First-principles data

LAK on r2SCAN geometries run on amorphous multicomponent oxide with In, Ga and Zn cations in a mole ratio of 10:1:1, In atom (bonded to 6 O; 3.75 Å from the defect) at an O vacancy (charge +2; the missing O was bonded to 2 In and 1 Ga; nearest metals Ga at 1.3 Å, In at 2.4 Å, In at 2.5 Å, Zn at 2.9 Å and In at 3.3 Å) (remark: such values missed their lab check, which had only other elements; a learned potential made the glass; includes a lasting rearrangement of the glass; the sign means little, as η is near 1) finished: quadrupole coupling C_Q of ¹¹⁵In = -216 MHz
binary-encounter-Bethe (BEB) theory on Hartree-Fock orbitals with an ωB97M-V threshold run on gaseous Ga(EtCp)Me2, name: (ethylcyclopentadienyl)dimethylgallium (remark: this method missed its lab check) finished: peak total electron-impact ionization cross section = 25.0 Å²
r2SCAN molecular dynamics run on p(2×2)-reconstructed clean Si(100) with buckled dimers, one impact of a neutral 50 eV Xe atom, perpendicular incidence, nominal impact point 0.1 Å from the topmost Si, incidence axis 0.10 Å from Si in the top layer and 1.82 Å from Si 1.4 Å below that layer, Ts = 0 K, depth zero at the host's topmost atom and increasing into the bulk (remark: one trajectory, not a mean) finished: kinetic energy of the projectile (at 1.3 fs) = 50.00 eV, kinetic energy of the projectile (at 8.9 fs) = 49.86 eV, kinetic energy of the projectile (at 16.5 fs) = 49.17 eV, kinetic energy of the projectile (at 24.2 fs) = 47.13 eV, kinetic energy of the projectile (at 32.2 fs) = 37.94 eV, kinetic energy of the projectile (at 34 fs) = 34.46 eV
PBEsol on rescaled r2SCAN geometries run on Cu (space group Fm-3m, no. 225), freestanding 1.14 nm (110) film, 9-atomic-layer slab, ordered F adsorption on the top side at a coverage of 5.5 × 10¹⁴ atoms/cm² (remark: this method missed its lab check on elements' work functions) finished: work function (mean of the top and bottom faces) = 5.40 eV
r²SCAN run on hcp Ru(0001)/3.5 H atoms per nm²/hcp Ru(0001) junction, written bottom/top, parallel close-packed rows (remark: this method missed its lab check; an idealized interface) finished: work of separation (at the weakest cut) = 5.11 J/m²
r²SCAN run on HfO4Zr (space group Pc, no. 7), complex of Hf-site Sr and O-site F (Sr(Hf)–F(O)), -1 charge state, polar o-phase, Hf and Zr ordered on alternate (001) planes, O site with O–Hf = 2.04–2.13 Å (×2) and O–Zr = 2.17 Å (×1) finished: Bader charge of Zr (one atom 3.4 Å from the defect's centre) = 2.65 e, Bader charge of O (mean over 2 atoms 3.5 Å from the defect's centre) = -1.33 e, Bader charge of Hf (one atom 3.6 Å from the defect's centre) = 2.63 e
ωB97M-V//r2SCAN+rVV10 run on hydroxylated HfO2 (monoclinic) (001), 7.6 bridging OH/nm^2, reaction O-H* + MgCp2 → O-Mg(C5H5)* + CpH (first ligand exchange), surface cell area 1.06 nm² (remark: r2SCAN+rVV10 missed its lab check on barriers; a higher saddle may lie on the way; the path ends above the lowest product, and the step's own rise may be far lower) finished: overall barrier (largest rise from any state to a later one, desorption included) = 0.57 eV
r²SCAN run on cubic BN (F-43m) with Ge on 6.25% of the B sites (5.3×10²¹ cm⁻³), periodic array of neutral dopants, at the undoped r2SCAN lattice, no spin-orbit coupling (remark: not checked against measurements) finished: number of free electrons per dopant = 1
CCSD(T) with measured sublimation enthalpies and rev-vdW-DF2's formation energy of the solid run on reaction Ni(CO)4(g) + Al(CH3)3(g) → NiAl(s) + 3/2 C2H6(g) + 4 CO(g) finished: reaction enthalpy at 298 K = -0.20 eV
rev-vdW-DF2 run on solid Tb(C5H4SiMe3)3 (C5H4SiMe3 has SMILES C[Si](C)(C)c1cc[cH-]c1), molecular solid, Pbca (No. 61), 8 formula units per unit cell finished: mean Tb-C bond length = 2.698 Å, shortest intermolecular C-H contact = 2.69 Å, shortest intermolecular H-H contact = 2.18 Å, shortest intermolecular C-C contact = 3.46 Å
optB88-vdW//rev-vdW-DF2 run on atomic Cl on PF3-precovered (4.3 nm⁻²) Co/Si-terminated CoSi(100), 1.17 nm² surface supercell (remark: the same calculation in rev-vdW-DF2 missed its lab check on clean surfaces) finished: adsorption energy (negative if bound) = -3.41 eV, change in adsorption energy from the clean surface (positive if weaker) = 0.00 eV
r²SCAN run on amorphous oxide of In and Zn in the atomic ratio 1:5, Zn atom (neighbours O at 1.92, 1.95, 1.97 and 2.13 Å; nearest metal Zn at 2.94 Å; 2.45 Å from the defect) at interstitial H (charge +1; as a hydroxyl; nearest metals Zn at 2.4 Å, Zn at 2.4 Å, Zn at 2.5 Å, Zn at 2.8 Å and Zn at 2.8 Å) (remark: such values missed their lab check; a learned potential made the glass) finished: quadrupole coupling C_Q of ⁶⁷Zn = -20.7 MHz, field-gradient asymmetry η = 0.70
optB88-vdW//rev-vdW-DF2 run on CH2CCH(ads) → CH2C(ads) + CH(ads) on Ni2Al3(10-11) with Al termination (remark: the same calculation in rev-vdW-DF2 missed its lab check; a much lower path may exist) finished: activation barrier from the adsorbed reactant = 2.00 eV
rev-vdW-DF2//r2SCAN+rVV10 run on clean (110) surface of Ta, reaction WF5* → WF4* + F* (further dissociation; following WF6 → WF5* + F*; the grafted W is bonded to four Ta of the surface), surface cell area 1.23 nm² (remark: not checked against measurements; the starting surface has a lower form) finished: reverse barrier = 1.20 eV
RPBE//r2SCAN+rVV10 run on ZrF4 (β polymorph), (-111) surface, ligand transfer F* + AlCl2(CH3) → Cl* + AlFCl(CH3), which hands Cl to a top Zr atom (originally bonded to 6 F), surface unit cell of 1.80 nm² (remark: r2SCAN+rVV10 missed its lab check on barriers; a higher saddle may lie on the way) finished: activation barrier (from the adsorbed state) = 0.29 eV, transition-state energy (relative to the separated reactants) = 0.20 eV, reverse barrier (from the adsorbed products) = 0.42 eV, overall barrier (largest rise from any state to a later one, desorption included) = 0.35 eV
HSE06 on r2SCAN geometries run on Zn-doped GaAlAs2 (P-4m2, 6.25% of Ga sites substituted, 6.8×10²⁰ cm⁻³), ordered alloy, periodically repeated neutral dopants, lattice constants fixed at the undoped r2SCAN values, no SOC (remark: this method missed its lab check) finished: rise of the absorption edge = 0.243 eV, optical effective mass of the holes = 0.473 m_e, unscreened plasma energy = 1.41 eV